Pt in place of one Ru atom 2.3 Å below the Ru(10-11) surface by rev-vdW-DF2 → height of Pt above the clean surface's top atoms -2.30 Å, displacement of Pt from the lattice site 0.02 Å, distance from Pt to the nearest Ru 2.60 Å, Bader charge of Pt -0.43 e, largest displacement of a host atom 0.04 Å